Ga dangling bond with three N back-bonds and added SH near the SiO<sub>2</sub> interface on the polar faces of Al<sub>0.25</sub>Ga<sub>0.75</sub>N, Al<sub>0.25</sub>Ga<sub>0.75</sub>N side of interface 1 with SiO<sub>2</sub> (Al<sub>0.25</sub>Ga<sub>0.75</sub>N(0001), metal polarity), distance 0.6 Å
functional: HSE06 hybrid DFT
remark: one site in one model; a lower structure may be missing; the passivant also bonds to other atoms; the passivant doesn't stay bonded at the defect; the defect moves or rebonds away from this site; a nearby site is lower; a lower state of another sort isn't counted; its depth differs with its charge; this method missed its lab check
Fermi level position above the Al<sub>0.25</sub>Ga<sub>0.75</sub>N VBM where the stable charge state changes between +1 and 0: 1.36 eV

an O vacancy with added H near the interface of Al2O3 on Al0.25Ga0.75N(0001), 0.8 Å into the amorphous Al2O3 from interface 1, the Ga face, (0001), of Al0.25Ga0.75N against Al2O3
functional: HISS
remark: one site in one model; the passivant doesn't stay bonded at the defect; a nearby site is lower; a lower state of another sort isn't counted; the same calculation in HSE06 missed its lab check
Fermi level position above the Al<sub>0.25</sub>Ga<sub>0.75</sub>N VBM where the stable charge state changes between +3 and +1: 1.83 eV

Al_Si near the interface of the Si<sub>3</sub>N<sub>4</sub>-capped polar faces of Al<sub>0.25</sub>Ga<sub>0.75</sub>N, d = 2.6 Å into a-Si<sub>3</sub>N<sub>4</sub> from the metal-polar (0001) Al<sub>0.25</sub>Ga<sub>0.75</sub>N interface (#1), 4 N nearest neighbours
functional: HSE06 hybrid DFT
remark: one site in one model; involves a charge at which the stack's own anions bond to each other; the defect moves or rebonds away from this site; not converged with the cell's size; this method missed its lab check
Fermi level position above the Al<sub>0.25</sub>Ga<sub>0.75</sub>N VBM where the stable charge state changes between +2 and +1: 1.07 eV
thermodynamic transition level (+2/+1), energy below the conduction band edge of Al<sub>0.25</sub>Ga<sub>0.75</sub>N: 2.65 eV
E<sub>t</sub> − E<sub>v</sub> (+2/+1), a-Si<sub>3</sub>N<sub>4</sub>: 0.44 eV
(+2/+1) charge transition level below the CBM of amorphous Si<sub>3</sub>N<sub>4</sub>: 4.01 eV
Fermi level position above the Al<sub>0.25</sub>Ga<sub>0.75</sub>N VBM where the stable charge state changes between +1 and -1: 1.15 eV
thermodynamic transition level (+1/-1), energy below the conduction band edge of Al<sub>0.25</sub>Ga<sub>0.75</sub>N: 2.57 eV